Simulation summary

Task: estimate the r2SCAN result for orthorhombic Ti3C (Immm, no. 71).
Answer: formation energy -0.48 eV per atom

Q: What does r2SCAN give for orthorhombic CaNi5Si3 (Cmcm, no. 63)?
A: The formation energy is -0.60 eV per atom.